DFT results

Compound & Space group & Functional & Result \\
\hline
Mg2Zn3S3Te2 & R3m & MACE-MPA-0 (machine-learned potential) & G$_{Hill}$ 18.32 GPa; Hill Young's modulus E$_{H}$ 48.71 GPa; second-order elastic constant C$_{11}$ 75.11 GPa; second-order elastic constant C$_{12}$ 39.52 GPa; second-order elastic constant C$_{13}$ 30.35 GPa; second-order elastic constant C$_{33}$ 78.74 GPa \\
Pt$_{3}$Ni$_{7}$ & Amm2 & PET-OMat-S (machine-learned potential) & B$_{0}$ 208 GPa \\